When tin replacing gallium paired with indium replacing gallium in wurtzite gallium nitride (P6₃mc, hexagonal) (charge state +1) is calculated with r2SCAN (remark: such values missed their lab check, which had only other elements), the initial-state EB(defective) − EB(pristine) for Ga 2p, averaged over 2 atoms 3.6 Å from the defect center is 0.45 eV, the defect-induced change in the 2p binding energy of one gallium atom 4.0 Å from the center of the defect (initial-state model, relative to the perfect crystal) is 0.48 eV, the defect-induced change in the 2p binding energy of one gallium atom 4.2 Å from the center of the defect (initial-state model, relative to the perfect crystal) is 0.26 eV, the defect-induced change in the 2p binding energy of one gallium atom 4.3 Å from the center of the defect (initial-state model, relative to the perfect crystal) is 0.25 eV, the initial-state EB(defective) − EB(pristine) for Ga 2p, averaged over 2 atoms 4.6 Å from the defect center is 0.24 eV and the initial-state EB(defective) − EB(pristine) for Ga 2p, averaged over 2 atoms 4.7 Å from the defect center is 0.43 eV.

We ran r2SCAN on an arsenic monovacancy paired with beryllium replacing gallium in zinc-blende gallium arsenide (charge state +2) (remark: such values missed their lab check, which had only other elements; one k-point can split like atoms by about 0.3 eV) and found that its initial-state EB(defective) − EB(pristine) for Ga 2p, averaged over 3 atoms 3.8 Å from the defect center is 1.07 eV, its initial-state EB(defective) − EB(pristine) for Ga 2p, averaged over 6 atoms 4.1 Å from the defect center is 0.39 eV and its initial-state EB(defective) − EB(pristine) for Ga 2p, averaged over 3 atoms 4.8 Å from the defect center is 0.27 eV.

We ran r2SCAN on rhenium replacing gallium in monoclinic gallium oxide (charge state +4, at the Ga site coordinated by 4 O at 1.84–1.87 Å) (remark: such values missed their lab check, which had only other elements) and found that its initial-state EB(defective) − EB(pristine) for Ga 2p, averaged over 2 atoms 3.0 Å from the defect center is 1.58 eV, its initial-state Ga 2p core-level binding-energy shift relative to the perfect crystal (single atom 3.3 Å from the defect center, lower value of the 2 inequivalent sites at that distance) is 1.22 eV, its gallium 2p initial-state chemical shift in binding energy, referenced to the perfect lattice and averaged over the 2 atoms in the higher-valued of 2 distinct sets lying 3.3 Å from the centre of the defect is 1.55 eV and its defect-induced change in the 2p binding energy of one gallium atom 3.7 Å from the center of the defect (initial-state model, relative to the perfect crystal) is 1.49 eV.